First-principles data

Sn3AsO4F3 [R3]; PBEsol; mean electron effective mass 0.99 electron masses
RbInSbH [P3m1]; r²SCAN; mean electron effective mass 0.08 electron masses
Na3AgCl3Br [Pm-3m]; WC; mean electron effective mass 0.33 electron masses
Mg2SeTe [R-3m]; LAK; mean electron effective mass 0.26 electron masses
CsInS2 [R-3m]; TASK; mean electron effective mass 0.45 electron masses
Sr6SeSTe4 [C2/m]; rMS-RPBEl (remark: doubtful); mean electron effective mass 0.38 electron masses
Ba2IrH5 [I4mm]; SOGGA (remark: doubtful); mean electron effective mass 0.87 electron masses
NaGeO6I [P312]; WC; mean electron effective mass 0.54 electron masses
LiAlS2 [R-3m]; r²SCAN; mean electron effective mass 0.52 electron masses
Si3Ge2Sn [Imm2]; AM05 (remark: doubtful: the gap is so narrow that the bands may be inverted); mean electron effective mass 0.26 electron masses
ScInAlN3 [P3m1]; OFR2; mean electron effective mass 0.55 electron masses
Na2TlInI4 [P2/m]; mTASK (remark: doubtful); mean electron effective mass 0.64 electron masses